Calculated properties

Compound & Space group & Case & Theory & Remark & Equilibrium log₁₀[c_pair/(c1 c2)] in dilute solution at 100 °C (c1 and c2 for unpaired atoms, all concentrations per host atom) & Equilibrium log₁₀[c_pair/(c1 c2)] in dilute solution at 400 °C (c1 and c2 for unpaired atoms, all concentrations per host atom) \\
\hline
Cu & Fm3̄m, cubic & F-S complex formed by replacing two Cu atoms with one F and one S, 108 atoms in the defect-free supercell & r2SCAN meta-GGA & not checked against measurements; the two sharing one site, which wasn't tried, may be lower; only an order of magnitude, with no vibrational entropy & 6.6 & 3.7 \\